DFT results

Compound & Space group & Method & Result \\
\hline
scandium hafnium tin carbide (Sc4Hf2Sn3C3) & C2/c, #15 & r2SCAN meta-GGA & minimum Hf–C interatomic distance 2.23 Å; minimum Sc–C interatomic distance 2.31 Å; minimum Sc–Sn interatomic distance 3.11 Å \\
intermetallic BaRhIn & C2/m, #12 & r2SCAN meta-GGA & absorptive part of the interband relative permittivity at 0.5 eV 45; absorptive part of the interband relative permittivity at 0.75 eV 35; absorptive part of the interband relative permittivity at 1 eV 22; absorptive part of the interband relative permittivity at 1.25 eV 20; absorptive part of the interband relative permittivity at 1.5 eV 18; absorptive part of the interband relative permittivity at 2 eV 14 \\